DFT results

pristine (111) facet of Ag, ordered monolayer of the amine C18H39N (R-NH2 → RNH2*, R = octadecyl), surface density 3.97 molecules per nm², 2 in each cell by rev-vdW-DF2 (remark: this kind of calculation missed its lab check; not every molecule is bonded to the surface) → height of the monolayer's topmost atom above that of the uncoated surface, excluding hydrogen atoms 17.8 Å